Task: estimate the rVV10 result for ZrMo2WTe8 [Pm] (remark: doubtful: the cell and its end members may not have kept one structure).
Answer: ΔH_mix relative to ZrMo3Te8 (Pm) and ZrW3Te8 (Pm) -1.614 meV/atom